Calculated properties

1. Na₆P₄O₁₀·4H₂O [P1̄]: G0W0 with the Bethe-Salpeter equation (from r2SCAN) theoretical optical band gap (G0W0-BSE) 4.48 eV, lowest zero-momentum exciton energy E_X (G0W0/BSE) 4.48 eV, theoretical electron–hole binding energy counted in the optical gap E_opt 2.15 eV
2. CsLiBeTe₂ [Cmme]: r2SCAN ion-clamped dielectric constant (r²SCAN) 4.88
3. RbCaF₃ [P4/mmm]: HSE06 ΔE_f -3.41 eV/atom
4. Ag4Cr5S10 [C2/m]: r2SCAN+rVV10 ΔE_f -0.69 eV/atom